First-principles data

Q: What does PET-MAD-S 1.6 (machine-learned potential) give for the (100) facet of Ruddlesden-Popper ZrBa2S4 (9.9 Å thick film)?
A: The surface energy is 0.51 J/m².

Task: estimate the PET-OMat-S (machine-learned potential) result for the (0001) facet of Bi2Mg2Eu [P-3m1] (15.3 Å thick film).
Answer: surface energy 0.45 J/m²

Q: What does DFT-r2SCAN give for the (100) facet of wurtzite-derived magnesium germanium nitride (13.7 Å thick film) (remark: doubtful: it includes the strain energy of another functional's geometry)?
A: The surface energy is 1.88 J/m².

Q: What does SevenNet-l3i5 (machine-learned potential) give for the (11-20) facet of aluminum monoxycarbide [R3m] (9.7 Å thick film)?
A: The surface energy is 1.30 J/m².

Task: estimate the DFT-PBEsol result for the (11-20) facet of WSiC2 [P3m1] (6.2 Å thick film).
Answer: surface energy 2.22 J/m²

Q: What does DFT-r2SCAN give for the (100) surface of Co2AgCu4 [C2/m] (10.5 Å film) (remark: doubtful: it includes the strain energy of another functional's geometry)?
A: The surface energy is 1.96 J/m².

Task: estimate the MEAM (force field) result for the (110) facet of Al2NiCo [P4/mmm] (6.0 Å thick film).
Answer: surface energy 1.49 J/m²

Q: What does DFT-r2SCAN give for the (11-20) facet of WC-type niobium nitride (4.4 Å thick film) (remark: doubtful: it includes the strain energy of another functional's geometry)?
A: The surface energy is 3.21 J/m².